At the r2SCAN+U level, CoGeTeO₆ (space group P3̄1c) (at 600 K) shows a median mean free path of heat carriers of 21 nm, a median heat-carrier speed of 3.4 km/s and a median τ_ph (heat carriers) of 5.8 ps.
At the DFT-r2SCAN level, Tb3NS3 (space group Pnma) (at 300 K) shows a median mean free path of heat carriers of 21 nm, a median heat-carrier speed of 1.9 km/s and a median τ_ph (heat carriers) of 11 ps.